{"formula": "ReAuO4", "sg": "C2/c", "xc": "r2SCAN", "net spin moment [Bohr magnetons per atom]": 0.0}
{"formula": "PdCs2Te2", "sg": "Immm", "xc": "PBEsol", "net spin moment [Bohr magnetons per atom]": 0.0}
{"formula": "ZrAl2", "sg": "Fd-3m", "xc": "PBE", "net spin moment [Bohr magnetons per atom]": 0.0}
{"formula": "AuK2H3", "sg": "C2/c", "xc": "r2SCAN", "net spin moment [Bohr magnetons per atom]": 0.0}
{"formula": "NbInS2", "sg": "P-6m2", "xc": "r2SCAN", "net spin moment [Bohr magnetons per atom]": 0.0}
{"formula": "In5Cu2Li3O10", "sg": "R3m", "xc": "r2SCAN", "net spin moment [Bohr magnetons per atom]": 0.0}
{"formula": "BiAl3Mg2Ba4K", "sg": "P-6m2", "xc": "r2SCAN", "net spin moment [Bohr magnetons per atom]": 0.0}
{"formula": "Os2MoAl", "sg": "Fm-3m", "xc": "r2SCAN", "net spin moment [Bohr magnetons per atom]": 0.0}
{"formula": "RhAsO4", "sg": "Cmcm", "xc": "r2SCAN", "net spin moment [Bohr magnetons per atom]": 0.0}
{"formula": "CsRb2B3H12", "sg": "Imm2", "xc": "PBE0", "net spin moment [Bohr magnetons per atom]": 0.0}
{"formula": "KRbI2Br4", "sg": "P-1", "xc": "r2SCAN+rVV10", "net spin moment [Bohr magnetons per atom]": 0.0}
{"formula": "CuCs2As", "sg": "Cmcm", "xc": "r2SCAN", "net spin moment [Bohr magnetons per atom]": 0.0}